DFT (PBEsol) run on HfZr2Fe6Al3 (space group No. 71) finished: energy of mixing from HfFe2Al and ZrFe2Al in the Fm-3m structure = 0.132 meV/atom, Poisson's ratio (Hill average) = 0.270, longitudinal speed of sound in a polycrystal = 6.219 km/s, transverse speed of sound in a polycrystal = 3.493 km/s, elastic Debye temperature = 488.5 K
OFR2 run on Hf2ZrFe6Al3 (space group Immm) (remark: doubtful: it includes the strain energy of another functional's geometry) finished: energy of mixing from HfFe2Al and ZrFe2Al in the Fm-3m structure = -0.084 meV/atom